PBEsol on HSE06 geometries gives Al on Si's site next to Au on Si's site in diamond cubic Si in Fd-3m (charge -1, spin 1/2, about Cs symmetry, nucleus: Si with 4 Si at 2.32 to 2.36 Å, 4.7 Å from the atom with the most spin, mean of 2 alike) (remark: the isotropic part lacks core polarization) an isotropic hyperfine interaction with the ²⁹Si nucleus of -11.9 MHz and a ²⁹Si anisotropic HFCC A_aniso (A∥ = A_iso + 2A_aniso) of -2.40 MHz.
DD-PBE0 on HSE06 geometries gives O on C's site next to interstitial F in 4H-SiC in P63mc (4H polytype, charge 0, spin 1/2, on the quasi-cubic site of C, about Cs symmetry, nucleus: Si with 3 C at 1.84 to 1.85 Å and 1 F at 1.98 Å, with the most spin) (remark: the isotropic part lacks core polarization) an isotropic hyperfine interaction with the ²⁹Si nucleus of -71.0 MHz and a ²⁹Si anisotropic HFCC A_aniso (A∥ = A_iso + 2A_aniso) of -42.6 MHz.